First-principles data

Task: estimate the vdW-DF-cx result for a neutral B self-interstitial (B$_{\mathrm{i}}$) in Al$_3$B$_5$N$_5$P$_3$ in #8 (32 atoms/cell) (remark: doubtful).
Answer: net spin magnetization integrated over the cell 0.188 μB and largest single-site spin moment (m$_{max}$) 0.041 μB

Task: estimate the PBEsol result for a neutral Zn vacancy in RhPt2Zn in Cmmm (32-atom cell, from the pure elements).
Answer: formation energy E$_f$ 1.88 eV